Simulation summary

| compound | space group | case | method | result |
|---|---|---|---|---|
| antifluorite diiridium phosphide | - | Sb_P center, 1 in 8 | PBE | DOS within ~0.4 eV of EF 0.364 states/eV per atom |
| trigonal CsInMoWO8 | P3m1, no. 156 | - | r²SCAN+rVV10 | calculated width of the largest electronic gap close to EF 4.604 eV; calculated E_gap (HOMO-LUMO) 4.604 eV |